DFT results

With OFR2, we obtain for the (10-10) surface of CoMoAs2 (space group P63/mmc) (14.8 Å film) a density of states within about 0.2 eV of the Fermi level of 0.653 states/eV per atom.

Calculations on the (100) surface of orthorhombic SrNi₄P₂ (space group Cmmm) (9.7 Å slab) with WC yield a density of states within about 0.2 eV of the Fermi level of 0.757 states/eV per atom.

With r2SCAN, we obtain for Ni substituting for Pd (site 2 of 3) in Y2Pd4CuGa3 (space group C222) (1 in 12) a lattice constant a of 5.668 Å, a lattice constant b of 5.658 Å, a lattice constant c of 11.07 Å, a mean distance from the doped site to its 8 nearest neighbours of 2.611 Å and a change in volume per atom of -0.985 %.

Calculations on a neutral P vacancy in K4AgAuP2 (space group C2/m) (32-atom cell) with PBEsol yield a theoretical widest gap near the Fermi level of 0.965 eV and a theoretical gap between filled and empty levels of 0.000 eV.

Calculations on triclinic KRb₃Al₄As₄O₂ (space group P1) with PBEsol+D3(BJ) (remark: doubtful: it includes the strain energy of another functional's geometry) yield a formation energy of -1.19 eV per atom.

Calculations on tetragonal Mg₅PdAg₄ (space group P4/mmm) with OFR2 (remark: doubtful: it includes the strain energy of another functional's geometry) yield a formation energy of -0.30 eV per atom.

With r2SCAN+D3(BJ), we obtain for a substitutional Ir impurity at the In site (6-fold site) in rhombohedral In₃Se₄ (space group R3̄m) (substituted fraction x = 1/12) (remark: doubtful) a substitution energy of 1.37 eV.

Calculations on the (001) surface of IrGe4 (space group Ccce) (5.7 Å film) with HSE06 (remark: doubtful: it includes the strain energy of another functional's geometry) yield a surface energy of 1.01 J/m².

Calculations on tetragonal CsRb₂In₉ (space group I4̄m2) with HSE06 (remark: doubtful: it includes the strain energy of another functional's geometry) yield an energy of mixing from CsIn3 and RbIn3 in the I-4m2 structure of 3.946 meV/atom.

Calculations on a 2D slab of monoclinic MoVSe₂Te₂ (space group Pm) (thickness 1 layer) with LDA (remark: doubtful) yield a work function of 5.61 eV.

Calculations on monoclinic Sn₇Si₅ (space group Cm) with PBEsol yield a formation energy of 0.20 eV per atom.

Calculations on triclinic Pd₂Au₄In₅Sn₃ (space group P1) with PBEsol yield a formation energy of -0.27 eV per atom.

Calculations on Mo substituting for Si in orthorhombic BeSiN2 (space group Pna21) (1 in 8) with HSE06 (remark: doubtful: the result may have an error that comes from the set-up or the analysis) yield a largest spin moment on one atom of 1.126 μB.

With HSE06, we obtain for the (101̄1) surface of trigonal RuCu₂Al₆ (space group P3̄m1) (9.9 Å slab) a density of states within about 0.2 eV of the Fermi level of 0.394 states/eV per atom.

With r2SCAN, we obtain for Rh substituting for Co in MnCo2Sn (space group Fm-3m) (1 in 16) a density of states within about 0.4 eV of the Fermi level of 0.535 states/eV per atom, a net spin moment of the cell of 41.75 μB and a largest spin moment on one atom of 3.509 μB.

With SCAN, we obtain for neutral H at an interstitial site in orthorhombic In₃Ga₂Al₃N₈ (space group Cmm2) (32-atom cell, μi = μi(pure element)) (remark: doubtful: it includes the strain energy of another functional's geometry) a formation energy of 1.79 eV.

Calculations on a substitutional Li impurity at the Cu site (4-fold site) in tetragonal Cu₅ZnO₈ (space group I4̄m2) (substituted fraction x = 1/10) with LDA (remark: doubtful: it includes the strain energy of another functional's geometry) yield a substitution energy of -1.86 eV.

With PBEsol+D3(BJ), we obtain for the (100) surface of orthorhombic KLi₂As (space group Pmmn) (8.9 Å slab) (remark: doubtful: it includes the strain energy of another functional's geometry) a surface energy of 0.80 J/m².

With SOGGA11, we obtain for a neutral In vacancy in InAlSb2 (space group P-4m2) (32-atom cell) (remark: doubtful) a net spin moment of the cell of 0.000 μB and a largest spin moment on one atom of 0.000 μB.

With r2SCAN, we obtain for a neutral Zr-on-Ti antisite in Zr3TiN4 (space group P-1) (32-atom cell) a mean outward shift of the defect site's first shell of neighbours of 0.047 Å and a largest shift of a host atom of 0.052 Å.

With MACE-MPA-0 (machine-learned potential), we obtain for a substitutional Cl impurity at the Te site in cubic Nb₃Te (space group Pm3̄n) (substituted fraction x = 1/16) a substitution energy of 2.23 eV.

Calculations on the (101̄1) surface of rhombohedral Co₂ZnSn₄ (space group R3̄m) (7.2 Å slab) with r2SCAN+rVV10 yield a density of states within about 0.2 eV of the Fermi level of 0.664 states/eV per atom.

With PBEsol, we obtain for trigonal AgZnGa (space group P3m1) a bulk modulus of 90 GPa.

With EV93, we obtain for tetragonal CuSnSb₂ (space group I4̄2d) a density of states within about 0.4 eV of the Fermi level of 0.470 states/eV per atom.

With optPBE-vdW, we obtain for monoclinic HfPt₄In (space group P2₁/m) a density of states within about 0.4 eV of the Fermi level of 0.366 states/eV per atom.

Calculations on the neutral Pt vacancy (site 2 of 3) in tetragonal La₂ScPt₄Ga₃ (space group P4̄m2) (30-site supercell) with r2SCAN yield a mean outward shift of the defect site's first shell of neighbours of -0.219 Å and a largest shift of a host atom of 0.228 Å.

Calculations on the (110) surface of SrSn2Se3 (space group Pmc21) (11.3 Å film) with HSE06 yield a theoretical smallest direct gap of 1.283 eV.

Calculations on a substitutional Sn impurity at the Ga site in cubic V₆PtGa (space group Pm3̄) (substituted fraction x = 1/4) with mBEEF (remark: doubtful: it includes the strain energy of another functional's geometry) yield a substitution energy of 0.72 eV.

With HSE06, we obtain for a substitutional Pb impurity at the Mn site in Cu3Au-type MnPt₃ (substituted fraction x = 1/8) a spin polarisation near the Fermi level of 10.32 %, a net spin moment of the cell of 36.1 μB and a largest spin moment on one atom of 4.351 μB.

Calculations on the (010) surface of orthorhombic Pd₆Cu₅Ge (space group Cmmm) (12.6 Å slab) with r2SCAN yield a surface energy of 1.61 J/m².

Calculations on a substitutional C impurity at the B site in cubic YB₆ (space group Pm3̄m) (substituted fraction x = 1/24) with PET-OMat-S (machine-learned potential) yield a substitution energy of 1.16 eV.

Calculations on a film with its surfaces parallel to the (100) planes of YInGaN₃ (about 11 Å thick, orientation given in the ordered crystal's axes, with phosphorus in place of the outermost nitrogen) with AM05 yield an ionization potential of 5.44 eV.